Computed values

cubic Co3NiRu4 in Im-3m, on the lattice of Co3NiMn4 / r2SCAN / softest optical mode frequency at q = 0 (negative if unstable): -127.6 1/cm
orthorhombic BaCaNi2Sb4V2 in C222 / mBEEF (remark: doubtful: it includes the strain energy of another functional's geometry) / E_f: -0.5 eV per atom
rhombohedral Ca2GaO6Pt in R-3, at 12 GPa / r2SCAN / atomic volume: 11 Å³ per atom
rhombohedral Ga3O6Sc in R-3 / HSE06 / theoretical minimum direct band gap: 4.505 eV
Rb2Au2SeS in Amm2 / r2SCAN / atomic volume: 32 Å³ per atom
TaWRu3 in Cmcm / PBEsol / softest optical mode frequency at q = 0 (negative if unstable): -87.64 1/cm
Hf4CoSi in I422 / WC / theoretical energy gap: 0.0 eV
tetragonal CuNb2Ti3 in P4/mmm / LDA (VWN) / density of states N(E) averaged over approximately EF ± 0.2 eV: 1.446 states/eV per atom
Ba3SnTi2O9 in P-3m1 / PBEsol / Hill-averaged shear modulus GH: 107.7 GPa / Hill-averaged Young's modulus: 266.7 GPa / single-crystal elastic constant C11: 316.9 GPa / single-crystal elastic constant C12: 99.59 GPa / single-crystal elastic constant C13: 94.53 GPa
tetragonal HgMgSb4Si2 in I-4 / MN15-L / hole effective mass mh* harmonically averaged over directions: 0.175 m₀
MgNiP in P-6m2 / r2SCAN / E_f: -0.6 eV per atom
tetragonal In2Te5 in I4/m / r2SCAN / a: 8.252 Å / c: 7.423 Å / D_calc: 5.700 g/cm³ / average distance from each atom to its closest neighbor: 2.864 Å
Cu3Ga2 in C2/m / PET-OMAD-S (machine-learned potential) / Hill-averaged shear modulus GH: 26.61 GPa / Hill-averaged Young's modulus: 74.09 GPa / isotropic Poisson ratio (VRH): 0.392 / longitudinal sound speed in the polycrystalline material: 4.166 km/s / isotropic aggregate VS: 1.755 km/s / elastic Debye temperature θD: 253.3 K
tetragonal Ge2LaPdZn in I-4m2, -2% biaxial strain in the (110) plane / r2SCAN / εzz (z normal to the (110) plane): 2.029 %
trigonal GeS4Se6Sn4 in P3m1 / rVV10 / E_f: -0.3 eV per atom
orthorhombic Ag2F5OP in Imm2 / evGW0@r2SCAN / theoretical minimum direct band gap: 5.588 eV
Zn6SSe4Te in P3m1 / Stillinger-Weber (force field) / B0: 80 GPa
rhombohedral AlH6Ni in R-3 / HSE06 / density of states N(E) averaged over approximately EF ± 0.2 eV: 0.128 states/eV per atom
ZnAl2Se4 in P-42m, +1.5% uniaxial strain along [110], other dimensions held / HSE06 / strain-induced change in total energy: 1.865 meV atom⁻¹ / uniaxial tensile stress (negative in compression): 1.691 GPa
orthorhombic AgGaTi in Amm2 / PBEsol / Hill-averaged shear modulus GH: 61.27 GPa / Hill-averaged Young's modulus: 158.6 GPa / ω_max(Γ) of the simulation cell: 229.8 1/cm / direction-averaged ωp: 3.784 eV / directionally averaged resistivity–mean free path product: 11.56 10⁻¹⁶ Ω m² / isotropic Poisson ratio (VRH): 0.294
rhombohedral Ba3La4O9 in R3 / MACE-MPA-0 (machine-learned potential) / E_f: -3.2 eV per atom
trigonal C2HfN2V3 in P3m1 / HSE06 / theoretical energy gap: 0.0 eV
Mg2CdZnO4 in I-42m / r2SCAN / low-frequency dielectric constant: 7
2H-Se2W, +1.5% biaxial strain in the (0001) plane / rVV10 / strain-induced change in total energy: 5.921 meV atom⁻¹ / average in-plane normal stress (+ tensile, − compressive): 2.904 GPa
orthorhombic ordered Cd0.2Zn0.8Te in Imm2 / mBJ / theoretical energy gap: 2.2 eV
rhombohedral Li3NbSe3Te in R3m / r2SCAN (remark: doubtful) / hole effective mass mh* harmonically averaged over directions: 1.545 m₀
tetragonal CoLuOP in P4/nmm, -1.5% biaxial strain in the (001) plane / HSE06 / total magnetic moment per atom: 0.2 Bohr magnetons per atom
SiO2 in Cc, +1.6% biaxial strain in the (010) plane / mBEEF / strain-induced change in total energy: 1.537 meV atom⁻¹ / average in-plane normal stress (+ tensile, − compressive): 1.491 GPa
orthorhombic Si6WZr2 in C222 / r2SCAN+rVV10 / density of states N(E) averaged over approximately EF ± 0.2 eV: 0.225 states/eV per atom
hexagonal AlCaRh in P-62m / LDA / density of states N(E) averaged over approximately EF ± 0.2 eV: 0.409 states/eV per atom
rhombohedral NiTa2V3 in R-3m / HSE06 / theoretical energy gap: 0.0 eV
Cd3S2Te in R3m / vdW-DF3-opt1 / atomic volume: 28 Å³ per atom